First-principles data

Within r2SCAN, the Mg_Hf defect in ordered Hf0.5Zr0.5O2 in Pc (polar orthorhombic phase, Hf and Zr in alternate (001) planes, charge -2, C1 symmetry) is found to have a ⟨d(Mg–O)⟩ over 3 O neighbors of the defect Mg of 2.102 Å and a net μ_spin of 0 μB.